Calculated properties

Formula, Space group, Method, Remark, Alloy formation enthalpy from the Pm-3m parent compounds Sr3NSb and Sr3NBi [meV atom⁻¹]
cubic Sr6N2BiSb, Fm-3m, PBE+D3(BJ), doubtful: it includes the strain energy of another functional's geometry, 0.636